At the TPSS level, HfPtPd2 (P4/mmm, #123) shows a DOS near EF (about ±0.4 eV) of 0.363 states/eV per atom.